| formula | space group | system | method | result |
|---|---|---|---|---|
| V3Se2Te4 | P3m1 | no spin | rev-vdW-DF2 | DOS within ~0.2 eV of EF 1.214 states/eV per atom; ΔE with respect to the FM-initialized state 40.48 meV per V atom |
| tetragonal Mo2Ni | I4/mcm | biaxial ε∥ = -0.8%, (001) plane | PBEsol | average volume per atom 13.6 Å³ per atom |
| tetragonal BeNaAgSiSe4 | I-4 | I-4 ordering, 33% unlike pairs | r2SCAN | average volume per atom 23.1 Å³ per atom |
| rhombohedral SrCu6F8 | R-3 | - | HSEsol | calculated VBM–CBM gap 1.83 eV |